PbLa2ZrO6 [R32] was studied in GGA-PBEsol, where its ΔEf equals -2.7 eV per atom.
Within r²SCAN, FeMn6Pd [Pmm2] (remark: doubtful) is found to have a DOS near EF (about ±0.2 eV) of 1.073 states/eV per atom, a spin polarisation in the vicinity of the Fermi level of -34.23 % and a maximum site-projected spin moment of 2.710 Bohr magnetons.
Within r²SCAN, Mo2IrCo5 [Amm2] (sheared by +0.75% between the [010] and [100] axes) (remark: doubtful: the differences between the cells may be largely numerical noise or rounding) is found to have a distance from Mo to its farthest first-shell neighbor of 2.670 Å.
CoAu6 [R-3m] was studied in r2SCAN-L, where its DOS near EF (about ±0.2 eV) equals 0.467 states/eV per atom, its spin polarisation in the vicinity of the Fermi level equals -42.00 % and its maximum site-projected spin moment equals 1.903 Bohr magnetons.
Within LDA, SiSb [R3m] is found to have a C33 of 27.76 GPa, a C44 of 15.79 GPa and a VRH Poisson's ratio of 0.222.
Within MACE-MPA-0 (machine-learned potential), CoAu2AgIn [P3m1] is found to have a ΔEf of 0.1 eV per atom.
GeCl3 [R-3] was studied in PBEsol0, where its threshold energy for strong absorption (10 per micrometer) equals 5.569 eV and its extinction coefficient at 589 nm equals 0.000.
Within r²SCAN, MgSb2O6 (magnesium antimonate) [P-42_1m] is found to have a mass density of 5.831 g cm⁻³, an average nearest-neighbor distance of 1.934 Å, a lattice parameter along the a axis of 4.688 Å, a lattice parameter c of 9.427 Å and an average nearest-neighbor distance at the 6-coordinate Sb site of 2.005 Å. As measured, MgSb2O6 (byströmite, P42/mnm) has a density of 5.99 g/cm³ (calculated from X-ray cell).
Pd5Cu4Ge2Sb [P3m1] was studied in r²SCAN, where its DOS near EF (about ±0.4 eV) equals 0.321 states/eV per atom.
Within GGA-PBEsol, Ba2AgSbO6 [I4/m] (+2.4% uniaxial strain along [001]) is found to have a strain energy per atom of 1.899 meV/atom and a uniaxial stress σ (positive in tension) of 1.757 GPa.
C6H11NO5 [P1] was studied in DD-r2SCANH, where its theoretical Eg (direct) equals 9.319 eV.
Within r²SCAN, RhCo3Ni2Ga6 [I4/mmm] (-1.5% biaxial strain in the (110) plane) is found to have a mean atomic volume of 12 Å³ per atom.
RuFeNi4 [Pmmm] was studied in r²SCAN, where its magnetization M equals 0.9 μ_B/atom.
Within GGA-PBEsol, AuGaSe2 [P42/m] is found to have a theoretical Eg (direct) of 2.517 eV.
TiCu2 [Cmcm] (+1.5% axial strain in the [001] direction) was studied in SevenNet-0 (machine-learned potential), where its mean atomic volume equals 13 Å³ per atom.
ZrTa2SiC4 [R3m] was studied in r²SCAN, where its ΔEf equals -0.4 eV per atom.
PbSiAs2 [I-42d] (cell parameters taken from CdSiAs2) was studied in HSE06, where its DOS near EF (about ±0.2 eV) equals 0.172 states/eV per atom.
TiZnIn [P6_3/mmc] was studied in LDA, where its mean atomic volume equals 17 Å³ per atom.
Within HSEsol, Y4Cu2ZnGa [R-3m] is found to have a DOS near EF (about ±0.2 eV) of 0.519 states/eV per atom.
Within r²SCAN, TiTaCu5Pt [Pmm2] is found to have a ΘD (elastic) of 280.9 K.
ZnWO4 [P2/c] (+2% uniaxial strain along [001], other dimensions held) was studied in HSEsol, where its theoretical Eg equals 4.4 eV.
Within vdW-DF2, Mg2CdSn3O6 [Cm] (+2.25% shear strain between [100] and [010]) is found to have a strain energy per atom of 0.224 meV/atom and a τ of 0.162 GPa.
Au4Ga [I-42m] was studied in HSE06, where its theoretical Eg equals 0.0 eV.
Ti3NbCN3 [Amm2] was studied in GGA-PBEsol, where its theoretical Eg equals 0.0 eV.
Within GGA-PBEsol, Pb4Ge7C5 [Pm] (at 5 GPa) is found to have a mean atomic volume of 18 Å³ per atom.
Within GGA-PBEsol, NiPd5C2 [C2] is found to have a mean atomic volume of 12 Å³ per atom.
Within r2SCAN+rVV10, CuMoO4 (copper molybdate) [C2/c] is found to have a maximum site-projected spin moment of 0.655 Bohr magnetons.
Within r²SCAN, BaIrPtO6 [P312] ((0001) plane strained biaxially by +1%) is found to have a magnetization M of 0.3 μ_B/atom.
Within AM05, ZrMnPt2 [I-4m2] (spin spiral with a rotation angle of 120°) is found to have a DOS near EF (about ±0.4 eV) of 0.649 states/eV per atom, a maximum site-projected spin moment of 3.304 Bohr magnetons and a ΔE vs. the calculation with initially parallel spins of 84.68 meV per Mn atom.
Within HSE06, PtPdGeSi [P4mm] is found to have a DOS near EF (about ±0.2 eV) of 0.130 states/eV per atom, a Hill-averaged shear modulus GH of 66.36 GPa, a Hill Young's modulus EH of 175.8 GPa, a C11 of 189.2 GPa, a C12 of 144.6 GPa and a C13 of 130.8 GPa.
Cd5Pb2Se7 [R3m] was studied in AM05, where its electron effective mass equals 0.20 mₑ.
Within HSE12s, a freestanding sheet of Mo2S2SeTe (both in-plane lattice constants changed by +1.6%) (remark: doubtful) is found to have a harmonic average of the effective mass of holes over crystal directions of 0.501 mₑ.